Computed values

Q: What does r2SCAN meta-GGA give for interstitial O at the interface between SiO2 and Si0.5Ge0.5(001) strained to the Si lattice (0.3 Å inside a-SiO2 from interface 1, Si coordination number 2 (q = 0) and 2 (q = -2)) (remark: one site in one model; a metastable level in HSE06; its rebonding leaves an atom further out short of a bond; the same calculation in HSE06 missed its lab check)?
A: The -1/-2 CTL relative to the Si0.5Ge0.5 VBM is 0.42 eV.